formula  functional  valence offset (film less substrate) [eV]  conduction offset (film less substrate) [eV]
Fm-3m PbSe(111) on C2/m Ga4GeO8(20-1)  r2SCAN+rVV10 with HSE06 band edges  4.62  0.683